Calculated properties

Formula, System, Method, Remark, Result
clean Si(001)-(2×1) surface, "band of the Si-H stretch of SiH3 bonded to Si (mixed with the symmetric Si-H stretch of SiH2 bonded to Ge and Si; 3 modes per cell) at the reacting site after the step Si2H6(g) → Si2H5* + H* (at neighbouring atoms of two dimers in one row (bare Si and bare Ge)), lateral cell size 2.4 nm²", r²SCAN+rVV10, the product may have lower forms, mean bond length ⟨r⟩ of the stretching bonds 1.487 Å; Cartesian force constant of the bonded pair projected onto the bond axis 16.4 eV/Å²
amorphous SiO2 with 4.1 OH per nm², "band of the C-H stretch of CH2 bonded to C and N (the higher in wavenumber of 2 such; one mode per cell) at the reacting site after the step O-H* + Hf(NEtMe)4 → O-Hf(NEtMe)3* + HNEtMe, 1.5 nm² cell", rev-vdW-DF2, "one small patch, and a learned potential made the glass; the product may have lower forms", mean bond length ⟨r⟩ of the stretching bonds 1.109 Å